First-principles data

NiBi2 (C2/m)
functional: r2SCAN
colour parameter L*: 81
CIELAB red-green coordinate a*: 0.00
b* coordinate in CIELAB colour space: 1
C*: 1

C13H13BrN2O5 (P2_1)
functional: r2SCAN+rVV10
nearest-neighbour C–Br distance: 1.90 Å

FeGa4Al (I4/mcm)
functional: r2SCAN
imaginary part of the interband dielectric function at 3 eV: 24
imaginary part of the interband dielectric function at 5 eV: 8.2

Sr2Au6AlSi (R-3m)
functional: r2SCAN
reflectivity at 450 nm: 49 %
reflectivity at 550 nm: 60 %
reflectivity at 633 nm: 65 %
reflectivity at 650 nm: 65 %

Ti2PtSi2 (P4/mbm)
functional: r2SCAN
modulus of rigidity: 103 GPa
Young's modulus (Y): 261 GPa
Poisson's ratio (μ): 0.26
crystallographic density Dx: 7.84 g/cm3
bulk modulus: 178 GPa
universal elastic anisotropy index: 0.33

RbNdSiSe4 (P2_1/m)
functional: r2SCAN+rVV10
electron effective mass along the b axis: 0.53 m_0
electron m* at 3° relative to the a axis: 0.80 m_0
electron effective mass at 3° from c*: 9.6 m_0

Ba8Sb3AsI4 (R-3m)
functional: r2SCAN+rVV10
nearest-neighbour Ba–As distance: 3.31 Å
nearest-neighbour Ba–Sb distance: 3.40 Å
nearest-neighbour Ba–I distance: 3.69 Å

CrSiTe3 (R-3)
functional: r2SCAN+rVV10 shifted to the HSE06 gap
theoretical absorption edge offset above Eg: 0.48 eV
threshold energy for direct absorption of 10 per micrometer: 1.51 eV
linear absorption coefficient (direct transitions, 589 nm): 21 per μm
η_max of an ideal 0.5 μm thick solar cell (direct transitions only): 19.0 %

Ca3Ni2Zn7 (R-3m)
functional: r2SCAN
average Ca Bader charge: 1.31 e
average Ni Bader charge: -0.47 e
average Zn Bader charge: -0.43 e

Li3GaGeO5 (Pna2_1)
functional: r2SCAN shifted to the HSE06 gap
refractive index for 589 nm light polarised parallel to the a-axis: 1.71
nb(589 nm): 1.70
refractive index nc at 589 nm: 1.71

Sc12Co6Ga (Im-3)
functional: r2SCAN
principal component of the electric field gradient at the scandium site: -1.91 ×10²¹ V/m²
EFG asymmetry parameter η at the Sc site: 0.93
magnitude of CQ(Sc): 10.1 MHz
highest NQR transition frequency for Sc: 1.97 MHz
principal component of the electric field gradient at the cobalt site: 5.41 ×10²¹ V/m²
EFG asymmetry parameter η at the Co site: 0.73

Na8AmSi6O18 (R-3m)
functional: r2SCAN
net magnetic moment μ: 0.15 μB per atom

Ga-1212 (Sr2PrCu2GaO7)
functional: r2SCAN
remark: 4f levels left out; 4f moments left out
∂Eg/∂p: 2.2 meV/GPa
theoretical band-gap deformation potential dE_g/d ln V: -0.27 eV
theoretical V(∂Eg^dir/∂V): -0.79 eV
relative change in magnetic moment per unit volumetric strain, (dM/M)/(dV/V): 0.17
bulk modulus: 125 GPa

Zr5Si3Sb (P63/mcm)
functional: r2SCAN
absorption cross section per unit volume of a small sphere in water from 400 to 700 nm: 13 μm²/μm³
absorption cross section per unit volume of a small sphere in water from 700 to 1350 nm: 4.5 μm²/μm³

CsBiTeO6 (P312)
functional: r2SCAN
ΔHf: -1.21 eV/atom

Ca2MnPtO6 (C2/m)
functional: r2SCAN+U
theoretical direct band gap: 0.60 eV
theoretical Eg (with SOC): 0.56 eV

ScCrPt4Ga2 (P4/mmm)
functional: r2SCAN
nearest-neighbour Cr–Pt distance: 2.72 Å
nearest-neighbour Pt–Ga distance: 2.72 Å
nearest-neighbour Sc–Pt distance: 2.77 Å

Fe2Sc2O7 (Fd-3m)
functional: r2SCAN+U
spectral position of the reflectivity minimum: 740 nm
dip reflectance: 14 %

Ba2Pt8P (Amm2)
functional: r2SCAN
average volume of barium atoms by Bader partitioning: 21.8 Å³
average volume of platinum atoms by Bader partitioning: 19.6 Å³
average volume of phosphorus atoms by Bader partitioning: 13.0 Å³

Ca2Rh3PdSb4 (P-4m2)
functional: r2SCAN
resistivity × MFP, worst axis: 35.9 ×10⁻¹⁶ Ω m²

Zr3Pd2Zn (P4mm)
functional: r2SCAN
absorption cross section per unit volume of a small sphere in water from 400 to 700 nm: 15 μm²/μm³
absorption cross section per unit volume of a small sphere in water from 700 to 1350 nm: 5.0 μm²/μm³

Na2Am(CO3)(PO4) (P21/m)
functional: r2SCAN
nearest-neighbour C–O distance: 1.25 Å
nearest-neighbour P–O distance: 1.53 Å
nearest-neighbour Na–O distance: 2.29 Å
nearest-neighbour Am–O distance: 2.38 Å

SrCa2F7 (Cm)
functional: r2SCAN
Pugh's ductility index (B/G): 2.20
longitudinal sound velocity: 5.84 km s⁻¹
transverse speed of sound: 3.11 km s⁻¹
average acoustic velocity: 3.47 km s⁻¹
Debye characteristic temperature: 436 K
minimum lattice thermal conductivity: 1.2 W/(m K)

Ti2RhAuAl2 (P-6m2)
functional: r2SCAN
average Ti Bader charge: 1.25 e
average Rh Bader charge: -2.74 e
average Au Bader charge: -2.65 e
average Al Bader charge: 1.45 e